Calculated properties

compound & symmetry & case & theory & result & measured \\
\hline
BaCrCl4 & I4/mcm & double counting: following, kelvin: 600 & PBEsol+DMFT at 600 K, paramagnetic & paramagnetic DFT+DMFT gap 2.4 eV; max. long-lived local moment m$_z$ (DMFT, PM phase) 4.0 Bohr magnetons; max. local √⟨m_z²⟩ (DMFT) 4.03 Bohr magnetons & - \\
LiCaTaS$_4$ & I-4, no. 82 & - & r2SCANh & net spin moment 0.00 Bohr magnetons per atom & - \\
MgAlO(PO4) & C2/m & - & r2SCAN & net spin moment 0.00 Bohr magnetons per atom & - \\
MnO$_2$ & C2/m, no. 12 & - & r2SCAN+U & formation enthalpy -1.79 eV atom⁻¹ & MnO2 (pyrolusite, P42/mnm): formation enthalpy = -520.03 kJ/mol (298 K) \\